| Compound | Space group | Case | Method | Magnetic moment per atom [μB/atom] |
|---|---|---|---|---|
| monoclinic As<sub>3</sub>I<sub>3</sub>ScV | Pm, No. 6 | (001) biaxial strain, ε = -1.2% | DFT (LDA) | 0.28 |